Simulation summary

Compound  Space group  Case  Theory  Remark  Result
hafnium zirconate (HfZrO4)  Pc, #7  scandium replacing hafnium neighboring nitrogen replacing oxygen (Sc_Hf–N_O), ordered phase of the alloy, minimum-energy defect configuration at each q  HSE06 hybrid DFT  the supercell may bias an open shell's anisotropy; not checked against measurements  change in formation energy at a hydrostatic volume change of -1.5% (charge +1, Fermi level at the valence band top) 89 meV; change in formation energy at a hydrostatic volume change of +1.5% (charge +1, Fermi level at the valence band top) -95 meV; change in formation energy at -2% biaxial strain in the (001) plane (charge +1, Fermi level at the valence band top) 44 meV; change in formation energy at -1% strain under uniaxial stress along [100] (charge +1, Fermi level at the valence band top) -23 meV; change in formation energy at +1% strain under uniaxial stress along [100] (charge +1, Fermi level at the valence band top) 21 meV
o-hafnium(IV) oxide  Pca21, #29  yttrium replacing hafnium neighboring carbon replacing oxygen (Y_Hf–C_O), charge-state-specific ground-state geometry  HSE06 hybrid DFT  not checked against measurements  change in formation energy at a hydrostatic volume change of -1.5% (charge +1, Fermi level at the valence band top) 224 meV; change in formation energy at a hydrostatic volume change of +1.5% (charge +1, Fermi level at the valence band top) -224 meV; change in formation energy at -2% biaxial strain in the (001) plane (charge +1, Fermi level at the valence band top) 500 meV; change in formation energy at +2% biaxial strain in the (001) plane (charge +1, Fermi level at the valence band top) -510 meV; change in formation energy at -1% strain under uniaxial stress along [100] (charge +1, Fermi level at the valence band top) 15 meV; change in formation energy at +1% strain under uniaxial stress along [100] (charge +1, Fermi level at the valence band top) -18 meV
m-zirconium(IV) oxide  -  titanium replacing zirconium neighboring lanthanum replacing zirconium (Ti_Zr–La_Zr), charge-state-specific ground-state geometry  HSE06 hybrid DFT  not checked against measurements  change in formation energy at a hydrostatic volume change of -1.5% (charge -1, Fermi level at the valence band top) 195 meV; change in formation energy at a hydrostatic volume change of +1.5% (charge -1, Fermi level at the valence band top) -187 meV; change in formation energy at -2% biaxial strain in the (001) plane (charge -1, Fermi level at the valence band top) 219 meV; change in formation energy at +2% biaxial strain in the (001) plane (charge -1, Fermi level at the valence band top) -236 meV; change in formation energy at -1% strain under uniaxial stress along [100] (charge -1, Fermi level at the valence band top) 83 meV; change in formation energy at +1% strain under uniaxial stress along [100] (charge -1, Fermi level at the valence band top) -88 meV
cubic yttrium sesquioxide  -  oxygen vacancy neighboring zirconium replacing yttrium (V_O–Zr_Y), charge-state-specific ground-state geometry  HSE06 hybrid DFT  not checked against measurements  change in formation energy at a hydrostatic volume change of -1.5% (charge +1, Fermi level at the valence band top) -82 meV; change in formation energy at a hydrostatic volume change of +1.5% (charge +1, Fermi level at the valence band top) 74 meV; change in formation energy at -2% biaxial strain in the (001) plane in the most favourable orientation (charge +1, Fermi level at the valence band top) -101 meV; change in formation energy at +2% biaxial strain in the (001) plane in the most favourable orientation (charge +1, Fermi level at the valence band top) 140 meV; change in formation energy at -1% strain under uniaxial stress along [110] in the most favourable orientation (charge +1, Fermi level at the valence band top) -35 meV; change in formation energy at +1% strain under uniaxial stress along [110] in the most favourable orientation (charge +1, Fermi level at the valence band top) 6 meV
diamond-cubic germanium  Fd-3m, #227  fluorine in an interstitial position neighboring a single vacancy (F_i–V_Ge), charge-state-specific ground-state geometry  HSE06 hybrid DFT  the spin is unsure  change in formation energy at a hydrostatic volume change of -1.5% (charge -1, Fermi level at the valence band top) -20 meV; change in formation energy at a hydrostatic volume change of +1.5% (charge -1, Fermi level at the valence band top) 6 meV; change in formation energy at -1% strain under uniaxial stress along [110] in the most favourable orientation (charge -1, Fermi level at the valence band top) -138 meV; change in formation energy at +1% strain under uniaxial stress along [110] in the most favourable orientation (charge -1, Fermi level at the valence band top) -87 meV
zincblende gallium monoarsenide  F-43m, #216  calcium replacing gallium (Ca_Ga), charge-state-specific ground-state geometry  HSE06 hybrid DFT  -  change in formation energy at a hydrostatic volume change of -1.5% (charge -1, Fermi level at the valence band top) 147 meV; change in formation energy at a hydrostatic volume change of +1.5% (charge -1, Fermi level at the valence band top) -145 meV; change in formation energy at -2% biaxial strain in the (001) plane (charge -1, Fermi level at the valence band top) 122 meV; change in formation energy at +2% biaxial strain in the (001) plane (charge -1, Fermi level at the valence band top) -378 meV; change in formation energy at -1% strain under uniaxial stress along [110] (charge -1, Fermi level at the valence band top) -9 meV; change in formation energy at +1% strain under uniaxial stress along [110] (charge -1, Fermi level at the valence band top) -93 meV
beta-Ga2O3  C2/m  C on O's site next to Zr on Ga's site, in its lowest form at each charge  HSE06 hybrid DFT  not checked against measurements  change in formation energy at a hydrostatic volume change of -1.5% (charge -1, Fermi level at the valence band top) 304 meV; change in formation energy at a hydrostatic volume change of +1.5% (charge -1, Fermi level at the valence band top) -300 meV; change in formation energy at -2% biaxial strain in the (001) plane (charge -1, Fermi level at the valence band top) 612 meV; change in formation energy at +2% biaxial strain in the (001) plane (charge -1, Fermi level at the valence band top) -690 meV; change in formation energy at -1% strain under uniaxial stress along [100] (charge -1, Fermi level at the valence band top) 78 meV; change in formation energy at +1% strain under uniaxial stress along [100] (charge -1, Fermi level at the valence band top) -76 meV
bixbyite diindium trioxide  Ia-3, #206  fluorine in an interstitial position neighboring zirconium replacing indium (F_i–Zr_In), charge-state-specific ground-state geometry  HSE06 hybrid DFT  not checked against measurements  change in formation energy at a hydrostatic volume change of -1.5% (charge 0) 88 meV; change in formation energy at a hydrostatic volume change of +1.5% (charge 0) -85 meV; change in formation energy at -2% biaxial strain in the (001) plane in the most favourable orientation (charge 0) 137 meV; change in formation energy at +2% biaxial strain in the (001) plane in the most favourable orientation (charge 0) -104 meV; change in formation energy at -1% strain under uniaxial stress along [110] in the most favourable orientation (charge 0) -2 meV; change in formation energy at +1% strain under uniaxial stress along [110] in the most favourable orientation (charge 0) -42 meV
α-aluminum(III) oxide  -  oxygen vacancy neighboring hafnium replacing aluminum (V_O–Hf_Al), charge-state-specific ground-state geometry  HSE06 hybrid DFT  the spin is unsure; the supercell may bias an open shell's anisotropy; not checked against measurements  change in formation energy at a hydrostatic volume change of -1.5% (charge -1, Fermi level at the valence band top) 239 meV; change in formation energy at a hydrostatic volume change of +1.5% (charge -1, Fermi level at the valence band top) -239 meV; change in formation energy at -2% biaxial strain in the (001) plane (charge -1, Fermi level at the valence band top) 456 meV; change in formation energy at +2% biaxial strain in the (001) plane (charge -1, Fermi level at the valence band top) -689 meV; change in formation energy at -1% strain under uniaxial stress along [100] in the most favourable orientation (charge -1, Fermi level at the valence band top) 28 meV; change in formation energy at +1% strain under uniaxial stress along [100] in the most favourable orientation (charge -1, Fermi level at the valence band top) -163 meV
CuAu-type InGaAs2  -  gallium vacancy neighboring tellurium replacing arsenic (V_Ga–Te_As), ordered phase of the alloy, minimum-energy defect configuration at each q  HSE06 hybrid DFT  not checked against measurements  change in formation energy at a hydrostatic volume change of -1.5% (charge -1, Fermi level at the valence band top) -22 meV; change in formation energy at a hydrostatic volume change of +1.5% (charge -1, Fermi level at the valence band top) 0 meV; change in formation energy at -2% biaxial strain in the (001) plane (charge -1, Fermi level at the valence band top) -65 meV; change in formation energy at +2% biaxial strain in the (001) plane (charge -1, Fermi level at the valence band top) -75 meV; change in formation energy at -1% strain under uniaxial stress along [100] of the tetragonal cell in the most favourable orientation (charge -1, Fermi level at the valence band top) -55 meV; change in formation energy at +1% strain under uniaxial stress along [100] of the tetragonal cell in the most favourable orientation (charge -1, Fermi level at the valence band top) -46 meV
rhombohedral LaAlO3  R-3c  Co on Al's site, in its lowest form at each charge  HSE06 hybrid DFT  rough, as the host's stress is far from linear; the supercell may bias an open shell's anisotropy; a doubtful electronic state; not checked against measurements  change in formation energy at a hydrostatic volume change of -1.5% (charge -1, Fermi level at the valence band top) 174 meV; change in formation energy at a hydrostatic volume change of +1.5% (charge -1, Fermi level at the valence band top) -170 meV; change in formation energy at +2% biaxial strain in the (001) plane (charge -1, Fermi level at the valence band top) -500 meV; change in formation energy at -1% strain under uniaxial stress along [100] (charge -1, Fermi level at the valence band top) -50 meV; change in formation energy at +1% strain under uniaxial stress along [100] (charge -1, Fermi level at the valence band top) -79 meV